{"formula": "TaFeCoAl", "sg": "F4̄3m", "xc": "r²SCAN", "ε1 at 633 nm": 15, "imaginary part of the dielectric constant at a wavelength of 633 nm": 16}
{"formula": "Ba₂Ir₃AgSn₄", "sg": "P4̄m2", "xc": "r²SCAN", "ε1 at 633 nm": -5.0, "imaginary part of the dielectric constant at a wavelength of 633 nm": 13}
{"formula": "LaMg₂Ni₉", "sg": "R3̄m", "xc": "r²SCAN", "ε1 at 633 nm": -7.8, "imaginary part of the dielectric constant at a wavelength of 633 nm": 23}
{"formula": "Ba₂Au₃Bi", "sg": "Fmmm", "xc": "r²SCAN", "ε1 at 633 nm": -0.88, "imaginary part of the dielectric constant at a wavelength of 633 nm": 11}
{"formula": "LaPd₆Ge₄", "sg": "P6̄m2", "xc": "r²SCAN", "ε1 at 633 nm": 0.18, "imaginary part of the dielectric constant at a wavelength of 633 nm": 17}
{"formula": "YMgIn", "sg": "P63/mmc", "xc": "r²SCAN", "ε1 at 633 nm": 0.34, "imaginary part of the dielectric constant at a wavelength of 633 nm": 13}
{"formula": "Ca₅Mg₄In", "sg": "P4/mmm", "xc": "r²SCAN", "ε1 at 633 nm": -7.6, "imaginary part of the dielectric constant at a wavelength of 633 nm": 10}
{"formula": "La₂PdPt₄Zn₃", "sg": "P4̄m2", "xc": "r²SCAN", "ε1 at 633 nm": -3.3, "imaginary part of the dielectric constant at a wavelength of 633 nm": 18}
{"formula": "Ca₂Pd₃Ga₄Al", "sg": "P4̄m2", "xc": "r²SCAN", "ε1 at 633 nm": -14, "imaginary part of the dielectric constant at a wavelength of 633 nm": 9.0}
{"formula": "YSc2Ga9", "sg": "P4/mmm", "xc": "r²SCAN", "ε1 at 633 nm": -10, "imaginary part of the dielectric constant at a wavelength of 633 nm": 37}
{"formula": "HfZr5Ru4", "sg": "P4/mmm", "xc": "r²SCAN", "ε1 at 633 nm": 6.0, "imaginary part of the dielectric constant at a wavelength of 633 nm": 26}
{"formula": "Ca₃Ir₄Ga₄", "sg": "I4̄3m", "xc": "r²SCAN", "ε1 at 633 nm": -2.1, "imaginary part of the dielectric constant at a wavelength of 633 nm": 8.0}
{"formula": "Ba₂Ag₅Al₅", "sg": "Pmmm", "xc": "r²SCAN", "ε1 at 633 nm": -5.8, "imaginary part of the dielectric constant at a wavelength of 633 nm": 20}
{"formula": "SrCaF₅", "sg": "P4/mmm", "xc": "r²SCAN", "ε1 at 633 nm": -0.24, "imaginary part of the dielectric constant at a wavelength of 633 nm": 1.5}
{"formula": "ZrV₂", "sg": "P6₃/mmc", "xc": "r²SCAN", "ε1 at 633 nm": -3.7, "imaginary part of the dielectric constant at a wavelength of 633 nm": 36}
{"formula": "Sr₂Cu₄AgGe₃", "sg": "P4̄m2", "xc": "r²SCAN", "ε1 at 633 nm": -6.4, "imaginary part of the dielectric constant at a wavelength of 633 nm": 13}